compound	space group	method	result
MoPt9Al2	P4/mmm	r2SCAN+SOC	magnetocrystalline anisotropy constant 0.35 MJ/m³; magnetocrystalline anisotropy energy 0.39 meV per magnetic atom
Ni5Te	P-62m, no. 189	r2SCAN+SOC	magnetocrystalline anisotropy constant -0.30 MJ/m³; magnetocrystalline anisotropy energy -0.044 meV per magnetic atom
Ni14CoV	Amm2, no. 38	r2SCAN+SOC	magnetocrystalline anisotropy constant 0.14 MJ/m³; magnetocrystalline anisotropy energy 0.011 meV per magnetic atom; magnetic anisotropy field HK 0.56 T; κ (magnetic hardness) 0.66; upper bound on (BH)_max 81 kJ/m³
AgPt6Cr	P4/mmm, no. 123	r2SCAN+SOC	magnetocrystalline anisotropy constant -6.14 MJ/m³; magnetocrystalline anisotropy energy -4.7 meV per magnetic atom